Calculated properties

With r2SCAN+rVV10, we obtain for a regular Al-O bond near the interface of Al2O3 on cation-terminated In0.5Ga0.5As(001) (1.3 Å into the amorphous Al2O3 from interface 1, the upper cation-terminated (001) face of In0.5Ga0.5As against Al2O3, total charge 0, reaction: among the atoms of Al-O + H2, a step that breaks Ga-O, O-Al, O-Al and H-H and forms Ga-H, In-O and O-H) (remark: one path at one site in one model; a more direct path may be much lower; the start differs between HSE06 and r2SCAN; not checked against measurements) a forward energy barrier of 1.79 eV. With PBEsol + SOC + Boltzmann transport, we obtain for clean, atomically flat fcc Ir(100) (primitive surface mesh) (remark: the same calculation in r2SCAN missed its lab check) a diffuse scattering fraction 1 - p (0 for specular scattering) of 0.275, a resistivity size-effect coefficient per surface, Δρ × t, thick-film limit of 2.12 μΩ cm nm, a diffuse scattering fraction 1 - p before relaxation (0 for specular scattering) of 0.274 and a dρ/d(1/t) per surface in the thick-film limit for specularity parameter p = 0 of 7.69 μΩ cm nm. With r2SCAN+rVV10, we obtain for indium-doped AlN, hexagonal BN-like polymorph with planarity enforced, 16.7% cation-site doping (Al₄₀In₈N₄₈ SQS supercell, one configuration, coherent with wurtzite (0001) at 0% biaxial strain) (remark: not checked against measurements) an a lattice parameter of 3.172 angstrom and a cell parameter c of 4.659 angstrom. With transition-state theory with Eckart tunneling on r2SCAN-D4//ωB97X-D3(BJ), we obtain for the gas-phase ligand exchange SiF4 + Al(CH3)2Cl → SiClF3 + Al(CH3)2F (remark: not checked against measurements) a log10 of the bimolecular rate constant in cm³/(molecule·s) at 100 °C (high-pressure limit) of -17.4, a log10 of the bimolecular rate constant in cm³/(molecule·s) at 200 °C (high-pressure limit) of -16.8, a log10 of the bimolecular rate constant in cm³/(molecule·s) at 300 °C (high-pressure limit) of -16.4 and a log10 of the bimolecular rate constant in cm³/(molecule·s) at 400 °C (high-pressure limit) of -16.1.